First-principles data

Calculations on the reaction S-S + CH3OH → S-OCH3 + H-S of one molecule with one S-S bond in GeS₂ in the amorphous state (representative 2.05 Å S–S bond, attacked S with 1 S + 1 Ge neighbours, leaving S with 1 S + 1 Ge at 101° to the bond) with transition-state theory on r2SCAN+rVV10 (remark: not checked against measurements; a learned potential made the glass; the highest of 2 saddles; no tunnelling or back reaction) yield a decadic logarithm of the kinetic prefactor in s⁻¹ with the zero-point vibrational term at 25 °C of 15.0, an intrinsic rate constant at 400 °C with the molecule in place at the bond (log10 of the value in s⁻¹) of -6.6, a log10 of the number of reactions per bond per second at 400 °C when equilibrated with the gas at 1 bar of -13.4, a decadic logarithm of the kinetic prefactor in s⁻¹ with the zero-point vibrational term at 400 °C of 13.7, an intrinsic rate constant at 900 °C with the molecule in place at the bond (log10 of the value in s⁻¹) of 1.6 and a log10 of the number of reactions per bond per second at 900 °C when equilibrated with the gas at 1 bar of -5.6.